{"compound": "monoclinic HfO2", "system": "La_{Hf}–Nb_{Hf} pair, ground-state configuration in each charge state", "method": "HSE06 hybrid DFT", "remark": "not checked against measurements", "defect relaxation volume for q = 0 [Å^3]": 10.5, "slope of the defect formation energy versus biaxial strain in the (001) plane (tensile positive) for charge state 0 [meV/%]": -174, "∂E_form/∂ε for [100] uniaxial loading with free lateral relaxation, tensile strain positive, charge 0 [meV/%]": -60}
{"compound": "corundum (Al2O3)", "system": "Hf_{i}, in the most stable geometry along its diffusion pathway", "method": "HSE06 hybrid DFT", "remark": "not checked against measurements", "relaxation volume in charge state +2 with the Fermi level at the valence band maximum [Å^3]": 28.5, "Ω_rel for q = +2 with E_F at the conduction-band minimum [Å^3]": 44.9}
{"compound": "HfZrO4", "space_group": "Pc", "system": "Ta_{Hf}–H_{i} pair, chemically ordered alloy, most stable configuration at every charge state", "method": "HSE06 hybrid DFT", "remark": "not checked against measurements", "relaxation volume in charge state -2 with the Fermi level at the valence band maximum [Å^3]": 4.3, "Ω_rel for q = -2 with E_F at the conduction-band minimum [Å^3]": 0.8, "formation energy shift per percent of tensile biaxial (001) strain, q = -2, at E_F = E_V [meV/%]": -21, "dE^f/dε under [100] uniaxial tension, charge state -2, E_F = E_V [meV/%]": 41}
{"compound": "tetragonal GeO2", "system": "Au_{Ge}, ground-state configuration in each charge state", "method": "HSE06 hybrid DFT", "remark": "not checked against measurements", "relaxation volume in charge state -1 with the Fermi level at the valence band maximum [Å^3]": 11.9, "Ω_rel for q = -1 with E_F at the conduction-band minimum [Å^3]": 3.5}
{"compound": "wurtzite GaN", "space_group": "P63mc", "system": "F_{N}–Sc_{Ga} pair, ground-state configuration in each charge state", "method": "DD-r2SCAN", "remark": "not checked against measurements", "defect relaxation volume for q = 0 [Å^3]": 9.5, "slope of the defect formation energy versus biaxial strain in the (001) plane (tensile positive) for charge state 0 [meV/%]": -135, "minimum ∂E_form/∂ε over orientations, uniaxial tension along [100] with lateral relaxation, charge state 0 [meV/%]": -56, "maximum ∂E_form/∂ε over orientations, uniaxial tension along [100] with lateral relaxation, charge state 0 [meV/%]": -40}
{"compound": "diamond cubic Si", "space_group": "Fd-3m", "system": "Au on Si's site next to interstitial F, in its lowest form at each charge", "method": "HSE06 hybrid DFT", "remark": "the spin is unsure", "defect relaxation volume for q = 0 [Å^3]": 16.5, "minimum dE_f/dε over defect orientations for biaxial tensile strain in the (001) plane, charge state 0 [meV/%]": -128, "maximum dE_f/dε over defect orientations for biaxial tensile strain in the (001) plane, charge state 0 [meV/%]": -124, "minimum ∂E_form/∂ε over orientations, uniaxial tension along [110] with lateral relaxation, charge state 0 [meV/%]": -109, "maximum ∂E_form/∂ε over orientations, uniaxial tension along [110] with lateral relaxation, charge state 0 [meV/%]": -11}